Calculated properties

According to rSCAN, a F_O center (next to 1 Mg and 3 Zn) in Mg1 O2 Zn1 in #156 (5.56% F) has a calculated widest band gap in the vicinity of the Fermi level of 2.133 eV and a calculated ε(lowest unoccupied) − ε(highest occupied) of 0.000 eV. When Mg0.5Zn0.5O (alloy) is measured, the band gap is 4.5 eV (film). According to PBE, Br1 Cl2 Na3 in #187 has an elastic Debye temperature θD of 214.7 K. According to PBEsol, Al1 Ga3 N3 P1 in #8 has a mean atomic volume of 13.1 Å³/atom. According to r2SCAN, Ba2 Co3 O6 Sr1 in #5 has a calculated E_gap of 0.00 eV. According to HSE06@PBE, the (1 1 0) surface of thortveitite-type magnesium diarsenate (10.3 Å film) (remark: doubtful: the cells may differ in a second way, such as a distortion that only some of them made, so their differences needn't come from the stated change) has a calculated minimum direct band gap of 5.099 eV. At the CHGNet 0.3.0+D3(BJ) (machine-learned potential) level, Sb4 Se3 Te3 in #8 (remark: doubtful: it relaxed to a cell whose proportions differ from the given one's by over 8%) shows a mean atomic volume of 28.8 Å³/atom. According to PBE, the (11-20) surface of Hf1 Ta1 in #166 (10.6 Å film) has an electronic density of states near the Fermi level (within about 0.2 eV) of 1.369 states/eV per atom. According to MACE-MPA-0 (machine-learned potential), a C_N center (next to 3 Nb and 3 Ta) in N3 Nb2 Ta1 in #8 (1 in 18) has a substitution energy E_sub of 2.05 eV.